According to DFT-PBE, SnSi3O8 (space group R3m) (at 5 GPa) has a computed Eg of 3.43 eV.

According to DFT-PBE, Li₇NbO₆ (space group R3, no. 146) (+2% biaxial strain in the (0001) plane, other dimensions held) has a computed Eg of 3.73 eV.